Computed values

Within GGA-PBEsol, Pb3SeTe2 in #164 (remark: without LO-TO splitting) is found to have a highest phonon wavenumber at q = 0 (without LO–TO splitting) of 130 cm⁻¹.
Within PBEsol+SOC, MgCd2STe2 in #156 is found to have a C13 of 29.06 GPa, a C33 of 71.70 GPa, a C44 of 12.10 GPa, a polycrystalline Poisson's ratio ν (Hill average) of 0.349, a longitudinal wave velocity of the polycrystalline aggregate of 3.565 km/s and a transverse sound velocity v_t of the polycrystalline aggregate of 1.717 km/s.
In2Al2AsSb3 in P3m1 was studied in PET-MAD-S 1.6+D3(BJ) (machine-learned potential), where its ΔE_f equals -0.25 eV/atom.
Within WC+SOC, WNi3In2 in #123 is found to have an electronic density of states near the Fermi level (within about 0.2 eV) of 0.684 states/eV per atom.